First-principles data

crystal  system  theory  remark  log10(k/s⁻¹) from the adsorbed state at 250 °C
non-crystalline SiO2 with 4.1 surface OH groups per square nanometer  reaction O-[C4H12NSi]* + AlMe3 → O-AlMe2* + [C4H12NSi]Me (AlMe3 = trimethylaluminium) at a full inhibitor layer of bis(dimethylamino)dimethylsilane (bound by SiMe2(NMe2)2 + H* → SiC4H12N* + C2H7N; 2.1 per nm²), less one molecule per cell,, 1.45 nm² cell, gas at 10 Pa  transition-state theory on rev-vdW-DF2//r2SCAN+rVV10  not checked against measurements; one patch of a glass that a learned potential made; the reference layer relaxed to a lower form; the slab has a lower form; with estimated vibrations  -6.8